Simulation summary

* triclinic CoInF6 (P-1), 300 K: r2SCAN+U isochoric volumetric heat capacity 2.68 MJ/(m³ K)